{"formula": "InGeTaS5", "sg": "P-1", "xc": "r²SCAN", "hole mass (at 10° from b) [m_e]": 0.86, "hole mass (at 19° from a) [m_e]": 1.2, "hole mass (at 18° from the normal to the ab plane) [m_e]": 2.6}